First-principles data

- InGaZnO4 (amorphous, low density, 5.24 g/cm³), O atom (bonded to 1 Ga and 2 Zn; 3.07 Å from the defect) at an O vacancy (charge +2; the missing O was bonded to 2 Ga and 1 Zn; nearest metals Zn at 2.8 Å, Ga at 3.0 Å, Ga at 3.1 Å, Ga at 3.1 Å and Zn at 3.1 Å): HSE06 on r²SCAN geometries (remark: such values missed their lab check; a learned potential made the glass; includes a lasting rearrangement of the glass; the sign means little, as η is near 1) ¹⁷O QCC (C_Q) 5.45 MHz